With rev-vdW-DF2, we obtain for the band of the rock of CH3 bonded to N (the 2nd highest in wavenumber of 3 such; one mode per cell) at the reacting site after the step O-H* + Mo(NtBu)2(NMe2)2 → O-Mo(NtBu)2(NMe2)* + HNMe2 on α-cristobalite SiO2(101) with a single-silanol density of 4.9 nm⁻² (1.6 nm² cell) (remark: such values missed their lab check in r2SCAN+rVV10; the product may have lower forms) a harmonic wavenumber of 1106 cm-1.
Calculations on a H–vacancy defect pair (H(i)–V(Hf)) in ordered Hf0.5Zr0.5O2 in Pc (polar orthorhombic phase, Hf and Zr in alternate (001) planes, charge -3, C1 symmetry, local vibrational mode: the highest of 2, mainly a stretch of O-H) with HSE06 at r2SCAN's lattice yield a harmonic wavenumber of 3784 cm-1.
With RPBE at r2SCAN's lattice, we obtain for a C interstitial in 4H-carborundum in P63mc (4H polytype, charge -1, Cs symmetry, local vibrational mode: the 3rd highest of 4, mostly of atoms other than the defect's C) a harmonic wavenumber of 991 cm-1.
With ωB97X-D3(BJ), we obtain for gaseous Ir(NO)⁺ (doublet, cation of: nitrosyliridium) a harmonic wavenumber (mode 1 of 4 in ascending order) of 315 cm-1, a harmonic wavenumber (mode 2 of 4 in ascending order) of 317 cm-1, a harmonic wavenumber (mode 3 of 4 in ascending order) of 632 cm-1 and a harmonic wavenumber (mode 4 of 4 in ascending order) of 2161 cm-1.
With ωB97X-D3(BJ), we obtain for gaseous SeOF2⁻ (doublet, anion of: difluorooxoselenium) a harmonic wavenumber (mode 1 of 6 in ascending order) of 151 cm-1, a harmonic wavenumber (mode 2 of 6 in ascending order) of 205 cm-1, a harmonic wavenumber (mode 3 of 6 in ascending order) of 331 cm-1, a harmonic wavenumber (mode 4 of 6 in ascending order) of 403 cm-1, a harmonic wavenumber (mode 5 of 6 in ascending order) of 428 cm-1 and a harmonic wavenumber (mode 6 of 6 in ascending order) of 962 cm-1.
Calculations on a H–vacancy defect pair (H(i)–V(Si)) in elemental silicon-I (charge +1, C3v symmetry, local vibrational mode: the 2nd highest of 2, a bend or wag of H across its bond to Si, 2-fold degenerate) with PBEsol at r2SCAN's lattice yield a harmonic wavenumber (64-site cell, one k-point) of 569 cm-1.
With PBEsol at r2SCAN's lattice, we obtain for a Si–Mg defect pair (Si(Hf)–Mg(Hf)) in m-hafnium dioxide (charge -2, C1 symmetry, local vibrational mode: the 2nd highest of 2, mainly a stretch of O-Si) (remark: its lab check passed, but had no case like this; may lie within the host's longitudinal optical band) a harmonic wavenumber of 833 cm-1.
Calculations on the band of the scissor of NH2 bonded to Al (2 modes per cell) at the reacting site after the step N-H* + Hf(NMe2)4 → N-Hf(NMe2)3* + HNMe2 on AlN(10-10) with NH2 and H coadsorbed one per site on all first-layer Al and N atoms respectively (0.9 nm² cell) with r2SCAN+rVV10 (remark: noisy force constants; the product may have lower forms) yield a harmonic wavenumber (intensity-weighted mean) of 1566 cm-1 and a harmonic wavenumber with D in place of H of 1156 cm-1.
Calculations on a C–B defect pair (C(Si)–B(Si)) in beta-trisilicon tetranitride in P63/m (charge 0, C1 symmetry, local vibrational mode: the 2nd highest of 5) with DFT-r2SCAN (remark: may lie within the host's longitudinal optical band) yield a harmonic wavenumber of 1145 cm-1 and a harmonic wavenumber (¹⁵N in place of ¹⁴N at an N 1.42 Å from the defect's C) of 1140 cm-1.
With HSE06 at r2SCAN's lattice, we obtain for N in an interstitial position in bixbyite indium sesquioxide in Ia-3 (charge +1, C1 symmetry, local vibrational mode: the only one, mainly a stretch of O-N) (remark: its lab check passed, but had no case like this) a harmonic wavenumber of 1577 cm-1.
With RPBE at r2SCAN's lattice, we obtain for a N–Hf defect pair (N(O)–Hf(Al)) in sapphire (aluminium oxide) (charge 0, C1 symmetry, local vibrational mode: the only one) (remark: its lab check passed, but had no case like this; the structure may be metastable in r2SCAN; may lie within the host's longitudinal optical band) a harmonic wavenumber of 915 cm-1.
Calculations on a F–B defect pair (F(O)–B(Mg)) in B1 magnesia (charge +1, Cs symmetry, local vibrational mode: the 3rd highest of 3) with DFT-r2SCAN (remark: its lab check passed, but had no case like this) yield a harmonic wavenumber of 764 cm-1 and a harmonic wavenumber (¹⁰B in place of ¹¹B at the defect's B) of 785 cm-1.
With r2SCAN+rVV10, we obtain for the band of the Ge-O stretch of OH bonded to Ge (one mode per cell) at the reacting site after the step O-H* + Hf(NMe2)4 → O-Hf(NMe2)3* + HNMe2 on Ge(100)-(2×1) surface made up of H–Ge–Ge–OH dimers with all OH groups on one side of the row (1.3 nm² cell) (remark: the product may have lower forms) a harmonic wavenumber of 682 cm-1 and a harmonic wavenumber with D in place of H of 674 cm-1.
With ωB97X-D3(BJ), we obtain for gaseous NbO2Cl⁺ (doublet, cation of: chlorodioxoniobium) a harmonic wavenumber (mode 1 of 6 in ascending order) of 154 cm-1, a harmonic wavenumber (mode 2 of 6 in ascending order) of 197 cm-1, a harmonic wavenumber (mode 3 of 6 in ascending order) of 228 cm-1, a harmonic wavenumber (mode 4 of 6 in ascending order) of 496 cm-1, a harmonic wavenumber (mode 5 of 6 in ascending order) of 662 cm-1 and a harmonic wavenumber (mode 6 of 6 in ascending order) of 1073 cm-1.
Calculations on gaseous ZrClBr2⁺ (singlet, cation of: dibromochlorozirconium) with ωB97X-D3(BJ) yield a harmonic wavenumber (mode 1 of 6 in ascending order) of 69 cm-1, a harmonic wavenumber (mode 2 of 6 in ascending order) of 84 cm-1, a harmonic wavenumber (mode 3 of 6 in ascending order) of 97 cm-1, a harmonic wavenumber (mode 4 of 6 in ascending order) of 328 cm-1, a harmonic wavenumber (mode 5 of 6 in ascending order) of 375 cm-1 and a harmonic wavenumber (mode 6 of 6 in ascending order) of 481 cm-1.
Calculations on gaseous P4⁻ (doublet, anion of: tetraphosphorus) with ωB97X-D3(BJ) yield a harmonic wavenumber (mode 1 of 6 in ascending order) of 232 cm-1, a harmonic wavenumber (mode 2 of 6 in ascending order) of 366 cm-1, a harmonic wavenumber (mode 3 of 6 in ascending order) of 447 cm-1, a harmonic wavenumber (mode 4 of 6 in ascending order) of 462 cm-1, a harmonic wavenumber (mode 5 of 6 in ascending order) of 500 cm-1 and a harmonic wavenumber (mode 6 of 6 in ascending order) of 635 cm-1.